Calculated properties

optB88-vdW gives ZnFeNiO4 (Imma) a density of states within about 0.4 eV of the Fermi level of 0.475 states/eV per atom and a largest spin moment on one atom of 1.339 μB.
RPBE predicts that FePt3 (P4/mmm) (under 3 GPa pressure) has a density of states within about 0.4 eV of the Fermi level of 0.866 states/eV per atom and a largest spin moment on one atom of 3.349 μB. When FePt3 (Cu3Au type, Pm-3m) at ambient pressure is measured, the ordered moment is 3.3 μB (for Fe, atomically ordered, neutron diffraction).
LDA gives CdI2-type MgI2 (+1.12% shear, axes [1-100] and [11-20]) an energy relative to the unstrained cell of 0.224 meV/atom and a shear stress of 0.204 GPa.
WC predicts that CoNiGe (P3m1) (fixed PdNiGe cell) has a density of states within about 0.2 eV of the Fermi level of 0.997 states/eV per atom, a spin polarisation near the Fermi level of -45.68 % and a largest spin moment on one atom of 1.392 μB.
PBEsol predicts that Pb2GeSe3 (P-3m1) (-0.5% (10-10) biaxial strain) has a volume of 25.7 Å³ per atom.
PET-MAD-S 1.6 (machine-learned potential) predicts that Sn2CGe (Cm) has a bulk modulus of 74 GPa.
r²SCAN gives ScCuTi2O6 (I-42m) an energy of formation of -2.83 eV per atom.
PBE gives LaI3 (P63/m) a density of 5.221 g/cm³, a mean distance to the nearest neighbour of 3.298 Å, a lattice constant a of 9.089 Å, a lattice constant c of 4.620 Å and a mean distance from the I site to its 11 nearest neighbours of 3.828 Å. As measured, LaI3 (Cmcm) has a density of 5.63 g/cm³.
HSE06 predicts that PbSi3Ge4 (Pm) (remark: doubtful: the step to a band edge, which was taken from another method's bands, may not hold here) has a computed band gap of 0.00 eV.
SCAN gives LuMn6Sn4Ge2 (P6/mmm) a density of states within about 0.4 eV of the Fermi level of 0.527 states/eV per atom, a spin polarisation near the Fermi level of -21.44 % and a largest spin moment on one atom of 2.594 μB.
LDA gives Si7C (P-43m) (-4.5% (001) biaxial strain) a volume of 16.0 Å³ per atom.
r2SCAN+D3(BJ) predicts that Sn5MgO6 (P4mm) (under 8 GPa pressure) has a change in volume of -14.78 %.
PBE gives V2Fe21P6 (Fm-3m) a net moment of 1.16 μB per atom.
r²SCAN predicts that ZrTi3NbN5 (I4mm) (remark: doubtful: it includes the strain energy of another functional's geometry) has an energy of formation of -1.74 eV per atom.
PBEsol gives LiCuCl2 (P4/mmm) (remark: without LO-TO splitting) a top optical phonon of 246 cm⁻¹.
RPBE+SOC predicts that AgAl3 (P4/mmm) has a density of states within about 0.2 eV of the Fermi level of 0.327 states/eV per atom and a mean Fermi velocity of 10.79 10⁵ m/s.